We ran ωB97X-D3(BJ) on the gas-phase formation of CoCl(CO)3 and SiCl3CH2CHCH2 from Co(CH2CHCH2)(CO)3 and SiCl4 via ligand exchange and found that its Co-C distance (reacting bond in the first reactant) is 1.99 Å, its Co-C Mayer bond order (reacting bond in the first reactant) is 1.93, its Hirshfeld charge on the Co in the first reactant is -0.02 e, its Si-Cl distance (reacting bond in the second reactant) is 2.02 Å, its Si-Cl Mayer bond order (reacting bond in the second reactant) is 1.25 and its Hirshfeld charge on the Si in the second reactant is 0.34 e.

When the band of the bend of SiH bonded to three Si (4 modes per cell) at the reacting site before the step O-H* + O-MoO2Cl* → (O)2MoO2* + HCl (earlier: MoO2Cl2 binds at O-H and loses Cl as HCl) on Si(100)-(2×1) surface made up of H–Si–Si–OH dimers with all OH groups on one side of the row (1.2 nm² supercell) is calculated with rev-vdW-DF2 (remark: not checked against measurements), the infrared intensity (per cell, field normal to the surface) is 0.7 km/mol.

When gaseous Hf(NEtMe)4 (name: tetrakis(ethylmethylamido)hafnium (TEMAH)) is calculated with G0W0@ωB97X-D3(BJ)//ωB97X-D3(BJ) (remark: not checked against measurements), the binding energy of occupied level 1 (counted from the highest, with levels of like energy grouped) is 7.6 eV, the binding energy of occupied level 2 (counted from the highest, with levels of like energy grouped) is 8.2 eV, the binding energy of occupied level 3 (counted from the highest, with levels of like energy grouped) is 10.6 eV, the binding energy of occupied level 4 (counted from the highest, with levels of like energy grouped) is 10.7 eV, the binding energy of occupied level 5 (counted from the highest, with levels of like energy grouped) is 11.1 eV and the binding energy of occupied level 6 (counted from the highest, with levels of like energy grouped) is 12.2 eV.

When *SiI3CH2CHCH2 → *SiI2CH2CHCH2 + *I on the Co/Si-terminated CoSi2(110) facet is calculated with harmonic transition-state theory on RPBE//rev-vdW-DF2, the log10 of the forward rate constant in s⁻¹ (200 °C) is 6.1, the log10 of the forward rate constant in s⁻¹ (300 °C) is 7.3, the log10 of the forward rate constant in s⁻¹ (400 °C) is 8.1, the log10 of the backward rate constant in s⁻¹ (300 °C, per site at unit coverages) is -5.3 and the log10 of the reaction probability per collision from the gas (300 °C) is -13.7.

We ran PBE0-D3(BJ) on r2SCAN+rVV10 geometries on the reaction Zn-O + H2 → Zn-H + H-O of one molecule with one Zn-O bond in amorphous InGaZnO4 (at one 2.06 Å bond picked as typical, with the attacked Zn bonded to 5 O, and the leaving O to 2 Zn and 2 In at angles of 84°, 115° and 138° to the bond) (remark: a learned potential made the glass; reducing the cations instead may be far more favourable) and found that its calculated gap of the cell at Γ (at the transition state) is 2.89 eV and its calculated gap of the cell at Γ (in the product) is 3.35 eV.

We ran DFT-HSE06 on F on O's site next to Sr on Hf's site in HfO2 (Pca21) (charge 0, spin 1/2, on the O site with 3 Hf at a mean 2.10 Å, about C1 symmetry, nucleus: O with 1 O at 2.07 Å and 4 Hf at 2.17 to 2.33 Å, 2.07 Å from the atom with the most spin) (remark: this charge is never the stable one; the electron may be partly the host's own) and found that its principal ¹⁷O hyperfine value (smallest in size) is -18.1 MHz, its principal ¹⁷O hyperfine value (middle in size) is -18.5 MHz, its principal ¹⁷O hyperfine value (largest in size) is -195 MHz and its core-polarization part of the isotropic ¹⁷O hyperfine coupling is 50.3 MHz.

We ran r2SCAN+rVV10 on the etch step *PH + HCl(g) → Cl (on 1 Ga) + *PH-H (HCl splitting its H-Cl bond; once the site has reacted with 1 HCl) on clean GaP(110) (surface unit cell of 1.25 nm²) and found that its zero-point correction to the activation barrier (from the adsorbed state) is -0.06 eV, its zero-point correction to the transition-state energy (relative to the separated reactants) is -0.04 eV, its zero-point correction to the adsorption energy before reaction is 0.01 eV and its zero-point correction to the reaction energy (from the separated reactants to the product) is 0.07 eV.

When single Hf atom on Se-deficient freestanding monolayer 1H-WSe2, two neighbouring Se atoms removed from the top surface is calculated with rev-vdW-DF2 on r2SCAN+rVV10 geometries (remark: not checked against measurements; leaving the opening costs more), the barrier to pass through the sheet from where it lands (from above) is 4.29 eV and the barrier to pass through the sheet from where it lands (from below) is 0.74 eV.